r2SCAN+rVV10 with HSE06 band edges gives a Se self-interstitial (Se$_\text{i}$) in orthorhombic ordered Mg$_{0.5}$Zn$_{0.5}$Se (space group Pna2$_{1}$) (at the defect's most favorable μ limit) an E$_{form}$ at the VBM (q = +3) of 1.46 eV, an E$_{form}$ at the VBM (q = +2) of 1.02 eV, an E$_{form}$ at the VBM (q = +1) of 1.12 eV, an E$_{form}$ at the VBM (q = 0) of 1.72 eV, an E$_{form}$ at the VBM (q = -1) of 4.58 eV and an E$_{form}$ at the VBM (q = -2) of 7.05 eV.
r2SCAN with HSE06 band edges gives Er on the Ta site (Er$_\text{Ta}$) in B-Ta$_{2}$O$_{5}$ (space group C2/c) (at the defect's most favorable μ limit) (remark: further charges may be stable) a defect formation energy at mid-gap of 1.90 eV.